We ran DFT (r2SCAN) on Na5Y4Si4O16F in I-4 and found that its avg. Bader charge (Na) is 0.89 e, its avg. Bader charge (Y) is 2.29 e, its avg. Bader charge (Si) is 3.30 e, its avg. Bader charge (O) is -1.62 e and its avg. Bader charge (F) is -0.85 e.